Calculated properties

Calculations on cubic V₃Si (at a pressure of 8 GPa) with DFT (r2SCAN) (remark: doubtful) yield a lowest ω_opt(Γ) (< 0 if imaginary) of 95.12 1/cm.

Calculations on h-MgO (at a pressure of 16 GPa) with DFT (r2SCAN) yield a lowest ω_opt(Γ) (< 0 if imaginary) of 314.0 1/cm.